r2SCAN meta-GGA gives rhombohedral BaGeF (space group R-3m) an imaginary part of the interband dielectric function at 0.5 eV of 0.60, an imaginary part of the interband dielectric function at 0.75 eV of 0.55, an imaginary part of the interband dielectric function at 1 eV of 2.2, an imaginary part of the interband dielectric function at 1.25 eV of 4.9, an imaginary part of the interband dielectric function at 1.5 eV of 4.6 and an imaginary part of the interband dielectric function at 2 eV of 8.0.

r2SCAN meta-GGA predicts that tetragonal MgHfZrCu (space group P4mm) has an imaginary part of the interband dielectric function at 0.5 eV of 43, an imaginary part of the interband dielectric function at 0.75 eV of 47, an imaginary part of the interband dielectric function at 1 eV of 38, an imaginary part of the interband dielectric function at 1.25 eV of 40, an imaginary part of the interband dielectric function at 1.5 eV of 34 and an imaginary part of the interband dielectric function at 2 eV of 25.

r2SCAN meta-GGA predicts that orthorhombic YMnAl2 (space group Cmcm) has an imaginary part of the interband dielectric function at 3 eV of 11 and an imaginary part of the interband dielectric function at 5 eV of 8.6.

r2SCAN meta-GGA predicts that tetragonal ZrFePt2 (space group I4/mmm) has an imaginary part of the interband dielectric function at 0.5 eV of 7.5, an imaginary part of the interband dielectric function at 0.75 eV of 13, an imaginary part of the interband dielectric function at 1 eV of 17, an imaginary part of the interband dielectric function at 1.25 eV of 19, an imaginary part of the interband dielectric function at 1.5 eV of 28 and an imaginary part of the interband dielectric function at 2 eV of 28.

r2SCAN meta-GGA gives orthorhombic Sr3Cu2Zn9 (space group Immm) an imaginary part of the interband dielectric function at 3 eV of 7.8 and an imaginary part of the interband dielectric function at 5 eV of 4.2.

r2SCAN meta-GGA predicts that orthorhombic AuGeSe (space group Pca21) has an imaginary part of the interband dielectric function at 3 eV of 15 and an imaginary part of the interband dielectric function at 5 eV of 7.1.

r2SCAN meta-GGA gives hexagonal LaY2Al6 (space group P6/mmm) an imaginary part of the interband dielectric function at 0.5 eV of 17, an imaginary part of the interband dielectric function at 0.75 eV of 27, an imaginary part of the interband dielectric function at 1 eV of 28, an imaginary part of the interband dielectric function at 1.25 eV of 25, an imaginary part of the interband dielectric function at 1.5 eV of 22 and an imaginary part of the interband dielectric function at 2 eV of 25.

r2SCAN meta-GGA predicts that monoclinic Ba4Pt2In3 (space group C2/m) has an imaginary part of the interband dielectric function at 0.5 eV of 60, an imaginary part of the interband dielectric function at 0.75 eV of 40, an imaginary part of the interband dielectric function at 1 eV of 27, an imaginary part of the interband dielectric function at 1.25 eV of 25, an imaginary part of the interband dielectric function at 1.5 eV of 20 and an imaginary part of the interband dielectric function at 2 eV of 12.

r2SCAN meta-GGA gives tetragonal BaCu2Sb2 (space group I4/mmm) an imaginary part of the interband dielectric function at 3 eV of 11 and an imaginary part of the interband dielectric function at 5 eV of 6.8.

r2SCAN meta-GGA predicts that Mg3Sn5 (space group Cmmm) has an imaginary part of the interband dielectric function at 0.5 eV of 134, an imaginary part of the interband dielectric function at 0.75 eV of 89, an imaginary part of the interband dielectric function at 1 eV of 65, an imaginary part of the interband dielectric function at 1.25 eV of 46, an imaginary part of the interband dielectric function at 1.5 eV of 40 and an imaginary part of the interband dielectric function at 2 eV of 20.

r2SCAN meta-GGA gives rhombohedral Li2BaIn2Sn2 (space group R-3m) an imaginary part of the interband dielectric function at 3 eV of 20 and an imaginary part of the interband dielectric function at 5 eV of 3.6.

r2SCAN meta-GGA gives NbMnCo4 (space group F-43m) an imaginary part of the interband dielectric function at 0.5 eV of 84, an imaginary part of the interband dielectric function at 0.75 eV of 69, an imaginary part of the interband dielectric function at 1 eV of 55, an imaginary part of the interband dielectric function at 1.25 eV of 43, an imaginary part of the interband dielectric function at 1.5 eV of 32 and an imaginary part of the interband dielectric function at 2 eV of 26.

r2SCAN meta-GGA predicts that Zr4CuGa3 (space group Pmm2) has an imaginary part of the interband dielectric function at 0.5 eV of 52, an imaginary part of the interband dielectric function at 0.75 eV of 38, an imaginary part of the interband dielectric function at 1 eV of 31, an imaginary part of the interband dielectric function at 1.25 eV of 20, an imaginary part of the interband dielectric function at 1.5 eV of 19 and an imaginary part of the interband dielectric function at 2 eV of 10.

r2SCAN meta-GGA gives BaAu2Si2 (space group I4/mmm) an imaginary part of the interband dielectric function at 3 eV of 13 and an imaginary part of the interband dielectric function at 5 eV of 5.7.

r2SCAN meta-GGA gives orthorhombic ZrTiB4 (space group Immm) an imaginary part of the interband dielectric function at 3 eV of 13 and an imaginary part of the interband dielectric function at 5 eV of 10.

r2SCAN meta-GGA gives YCuPH (space group P4/nmm) an imaginary part of the interband dielectric function at 3 eV of 11 and an imaginary part of the interband dielectric function at 5 eV of 7.5.

r2SCAN meta-GGA predicts that cubic TaFe4Ru (space group F-43m) has an imaginary part of the interband dielectric function at 3 eV of 15 and an imaginary part of the interband dielectric function at 5 eV of 10.

r2SCAN meta-GGA gives Pd3Zn8 (space group C2/m) an imaginary part of the interband dielectric function at 3 eV of 11 and an imaginary part of the interband dielectric function at 5 eV of 6.4.

r2SCAN meta-GGA gives tetragonal Mg5Rh4Pt (space group P4/mmm) an imaginary part of the interband dielectric function at 0.5 eV of 80, an imaginary part of the interband dielectric function at 0.75 eV of 31, an imaginary part of the interband dielectric function at 1 eV of 22, an imaginary part of the interband dielectric function at 1.25 eV of 14, an imaginary part of the interband dielectric function at 1.5 eV of 12 and an imaginary part of the interband dielectric function at 2 eV of 13.

r2SCAN meta-GGA gives monoclinic Ca3InGa3 (space group C2/m) an imaginary part of the interband dielectric function at 0.5 eV of 37, an imaginary part of the interband dielectric function at 0.75 eV of 29, an imaginary part of the interband dielectric function at 1 eV of 20, an imaginary part of the interband dielectric function at 1.25 eV of 24, an imaginary part of the interband dielectric function at 1.5 eV of 27 and an imaginary part of the interband dielectric function at 2 eV of 19.

r2SCAN meta-GGA predicts that tetragonal ScPd6Bi (space group P4/mmm) has an imaginary part of the interband dielectric function at 3 eV of 16 and an imaginary part of the interband dielectric function at 5 eV of 7.3.

r2SCAN meta-GGA gives monoclinic Ca2RuSi2 (space group C2/m) an imaginary part of the interband dielectric function at 3 eV of 9.5 and an imaginary part of the interband dielectric function at 5 eV of 6.6.

r2SCAN meta-GGA predicts that Ca4TiTa3N8 (space group R-3m) has an imaginary part of the interband dielectric function at 0.5 eV of 1.3, an imaginary part of the interband dielectric function at 0.75 eV of 0.56, an imaginary part of the interband dielectric function at 1 eV of 0.65, an imaginary part of the interband dielectric function at 1.25 eV of 0.88, an imaginary part of the interband dielectric function at 1.5 eV of 1.2 and an imaginary part of the interband dielectric function at 2 eV of 3.7.

r2SCAN meta-GGA predicts that Y3Cu2Zn4 (space group C2/m) has an imaginary part of the interband dielectric function at 0.5 eV of 73, an imaginary part of the interband dielectric function at 0.75 eV of 48, an imaginary part of the interband dielectric function at 1 eV of 30, an imaginary part of the interband dielectric function at 1.25 eV of 22, an imaginary part of the interband dielectric function at 1.5 eV of 15 and an imaginary part of the interband dielectric function at 2 eV of 7.8.

r2SCAN meta-GGA predicts that hexagonal Sc4GaSiN2 (space group P-6m2) has an imaginary part of the interband dielectric function at 3 eV of 8.8 and an imaginary part of the interband dielectric function at 5 eV of 8.5.

r2SCAN meta-GGA predicts that tetragonal TiPd12Cu3 (space group P4/mmm) has an imaginary part of the interband dielectric function at 3 eV of 14 and an imaginary part of the interband dielectric function at 5 eV of 5.6.

r2SCAN meta-GGA gives tetragonal VNi2Ru (space group P4/mmm) an imaginary part of the interband dielectric function at 3 eV of 28 and an imaginary part of the interband dielectric function at 5 eV of 6.6.

r2SCAN meta-GGA gives hexagonal Sc4As3Te (space group P63/mmc) an imaginary part of the interband dielectric function at 3 eV of 12 and an imaginary part of the interband dielectric function at 5 eV of 9.0.

r2SCAN meta-GGA gives tetragonal IrAgZn2 (space group P4/mmm) an imaginary part of the interband dielectric function at 0.5 eV of 14, an imaginary part of the interband dielectric function at 0.75 eV of 19, an imaginary part of the interband dielectric function at 1 eV of 12, an imaginary part of the interband dielectric function at 1.25 eV of 11, an imaginary part of the interband dielectric function at 1.5 eV of 13 and an imaginary part of the interband dielectric function at 2 eV of 16.

r2SCAN meta-GGA gives tetragonal YPd2GeSi (space group P4/nmm) an imaginary part of the interband dielectric function at 3 eV of 7.9 and an imaginary part of the interband dielectric function at 5 eV of 7.8.

r2SCAN meta-GGA predicts that tetragonal Ba2AgIn (space group P4/mmm) has an imaginary part of the interband dielectric function at 0.5 eV of 49, an imaginary part of the interband dielectric function at 0.75 eV of 33, an imaginary part of the interband dielectric function at 1 eV of 23, an imaginary part of the interband dielectric function at 1.25 eV of 21, an imaginary part of the interband dielectric function at 1.5 eV of 14 and an imaginary part of the interband dielectric function at 2 eV of 11.

r2SCAN meta-GGA gives CaYPd6 (space group P4/mmm) an imaginary part of the interband dielectric function at 0.5 eV of 7.4, an imaginary part of the interband dielectric function at 0.75 eV of 3.5, an imaginary part of the interband dielectric function at 1 eV of 5.7, an imaginary part of the interband dielectric function at 1.25 eV of 20, an imaginary part of the interband dielectric function at 1.5 eV of 21 and an imaginary part of the interband dielectric function at 2 eV of 13.